reaction of [Hg(H$_{2}$O)$_{6}$]²⁺ with C$_{5}$H$_{7}$O$_{2}$⁻ in water to give [Hg(C$_{5}$H$_{7}$O$_{2}$)(H$_{2}$O)]⁺ and 5 H$_{2}$O, ligand, in any protonation state: acetylacetonate by ωB97M-V/SMD//B3LYP-D4 with no outer waters (remark: this method missed its lab check; the method's mean absolute error on like measurements is 8.1 log units) -> log10 of the binding constant at 25 °C 21.0, standard Gibbs energy of reaction at 25 °C -119.7 kJ/mol
V_O in a-InGaZnO$_{4}$, 168-atom model no. 2 by r2SCAN meta-GGA (remark: a learned potential made the glass; not checked against measurements; the RPA puts such levels lower in energy) -> transition level below conduction band (+2/0, between each charge's most stable site) -0.50 eV
isolated neutral Zr–Ag atom pair, lowest electronic state found, positive when Ag carries the partial positive charge by scalar-relativistic r2SCAN -> dipole moment (2.2 Å apart) -1.88 D, dipole moment (2.4 Å apart) -1.89 D
wurtzite AlN alloyed with Gd at 4.17% of the cation sites, stress-free, Al$_{46}$Gd$_{2}$N$_{48}$ SQS supercell, one configuration by HSE06 on r2SCAN+rVV10 geometries (remark: this method missed its lab check; 4f levels left out) -> theoretical band gap (counting any defect levels) 5.29 eV
a free-standing (111) film of 5 cation layers cut from monoclinic (P21/c) HfO2, with 1 × (3 O replaced by 2 N) on each face per 49 Å² cell by r2SCAN+rVV10 (remark: not checked against measurements) -> mean bond length in cation layer 1 (counted from the surface, mean of both faces) 2.105 Å, mean bond length in cation layer 2 (counted from the surface, mean of both faces) 2.125 Å, mean bond length in cation layer 3 (counted from the surface, mean of both faces) 2.122 Å
cubic CdTe, hydrogen interstitial, charge -1, C2v symmetry, atom: the defect's H, with 2 Cd as neighbours by r2SCAN meta-GGA -> on-site force constant (stiffest axis, with all other atoms held) 4.67 eV/Å², on-site force constant (middle axis, with all other atoms held) 2.91 eV/Å², on-site force constant (softest axis, with all other atoms held) 1.16 eV/Å², harmonic zero-point energy with H less that with D 46 meV
Cl-passivated Si(100)-2×1 with each dimer atom bonded to one Cl, reaction GeCl4 → GeCl3* + Cl* (opening one of the surface's Si-Si bonds), 1.18 nm² supercell by r2SCAN+rVV10 -> length of the new Ge-Si bond in the product 2.49 Å, length of the new Cl-Si bond in the product 2.09 Å
4H-SiC (space group P63mc), vacancy of Si next to interstitial H, 4H polytype, charge -2, C1 but nearly Cs symmetry, atom: the defect's H, with 1 C as neighbours by r2SCAN meta-GGA -> on-site force constant (stiffest axis, with all other atoms held) 30.2 eV/Å², on-site force constant (middle axis, with all other atoms held) 3.61 eV/Å², on-site force constant (softest axis, with all other atoms held) 3.11 eV/Å², harmonic zero-point energy with H less that with D 84 meV